Calculated properties

CsO3Br in R3m, (11-20) surface, 9.7 Å film
functional: MS1
electron affinity: 1.49 eV

Cd4ZnS4Se in Imm2, (010) surface, 6.1 Å film
functional: PBEsol
electron affinity: 4.12 eV

Hf2SnSe6 in P-31m, sheet, 2 layers
functional: TASK
electron affinity: 5.35 eV

InAl3N2P2 in P3m1, (11-20) surface, 3.5 Å film
functional: PBEsol
electron affinity: 3.82 eV

LiBa2AgP2 in P-6m2, (11-20) surface, 6.7 Å film
functional: N12
electron affinity: 1.99 eV

RbScS2 in R-3m, (11-20) surface, 9.5 Å film
functional: WC
electron affinity: 2.33 eV

Cd2HgO3 in R-3m, (11-20) surface, 3.4 Å film
functional: PBEsol
electron affinity: 4.33 eV

KRhTe2 in R3m, (11-20) surface, 6.1 Å film
functional: PBEsol
electron affinity: 3.26 eV

HfSn2S6, sheet
functional: LDA
electron affinity: 6.14 eV

RbAu3Si in R3m, (11-20) surface, 6.8 Å film
functional: PBEsol
electron affinity: 3.56 eV

MgHgS2 in R-3m, (11-20) surface, 3.9 Å film
functional: PBEsol
electron affinity: 3.69 eV

Fr4OCl2 in I4/mmm, (100) surface, 5.8 Å film
functional: HSE06
electron affinity: 1.08 eV

YLuO3 in R-3, (0001) surface, 19.8 Å film
functional: HISS
electron affinity: 0.77 eV

Zn2HfO4 in Pbam, (010) surface, 4.8 Å film
functional: TASK
electron affinity: 1.33 eV

Mg3S2Se in Cc, (010) surface, 6.1 Å film
functional: LAK
electron affinity: 2.91 eV

MgTl2Cl4 in C2/m, (001) surface, 15.1 Å film
functional: HSE06
electron affinity: 2.32 eV

sodium hexachlorozirconate(IV) in R-3, two-dimensional (2D) nanosheet, 4 layers
functional: LDA
electron affinity: 4.62 eV

LaCuO3 in Pbcm, (110) surface, 7.6 Å film
functional: HSE06
electron affinity: 3.10 eV

triclinic thallium antimony disulfide, (100) surface, 8.6 Å film
functional: LDA
electron affinity: 3.99 eV

MgIn2Po4 in I-42m, (101) surface, 17.1 Å film
functional: HSE06
electron affinity: 4.41 eV

CdHg3ZnTe5 in R3m, (11-20) surface, 6.8 Å film
functional: LDA
electron affinity: 4.08 eV

Mo4AlS8 in I-4m2, (001) surface, 9.7 Å film
functional: r2SCAN+D3(BJ)
electron affinity: 5.13 eV

HgZn3Te4 in Cm, (010) surface, 8.7 Å film
functional: PBEsol+D3(BJ)
electron affinity: 3.59 eV

Bi2S2Te in R-3m, two-dimensional (2D) nanosheet, 3 layers
functional: r2SCAN+D3(BJ)
electron affinity: 4.90 eV